Computed values

Formula; Symmetry; Case; Method; Frequency of the lowest Γ-point optical mode (negative values denote imaginary frequencies) [cm^-1]
HgGa4P4Se; R3m; -; PET-MAD-S 1.6 (machine-learned potential); 24.43
AlB3P2Sb2; Cmm2; at 6 GPa; DFT (LDA); 100.7